{"compound": "a-InGaZnO4 at a low density of 5.53 g/cm³", "system": "O atom (bonded to 2 In and 2 Zn at 1.89 to 2.21 Å), quenched structure 5, no defects", "method": "r2SCAN with semicore states", "remark": "such values missed their lab check; a learned potential made the glass", "oxygen-17 quadrupolar coupling C_Q [MHz]": 1.69}